First-principles data

r2SCAN+rVV10 gives the MgF2(100)–NiAl(110) interface an interfacial separation of 2.19 angstrom.
r2SCAN+rVV10 predicts that Re(0001) on Si-ended La2SiO5(010) (X1 oxyorthosilicate structure) (remark: this method failed a lab check: a work of adhesion's change between two substrates) has a work of separation (WoS) of 1.11 J/m^2, an adhesion energy W_ad (capped at twice the metal's surface energy) of 1.11 J/m^2 and an equilibrium contact angle of 131 degrees.